DFT results

Ni2Al3 [P-3m1], suspended 0.66 nm diameter [2-1-10]-oriented nanowire, 10 atoms/cell, cell formula Al6Ni4, 300 K, I ∥ wire axis | RPBE on rescaled r²SCAN geometries (remark: not checked against measurements) | ballistic conductance (Fermi level shifted by -0.2 eV) 4.41 G₀ | ballistic conductance (Fermi level shifted by -0.1 eV) 4.96 G₀ | ballistic conductance (Fermi level shifted by +0.1 eV) 3.78 G₀ | ballistic conductance (Fermi level shifted by +0.2 eV) 0.916 G₀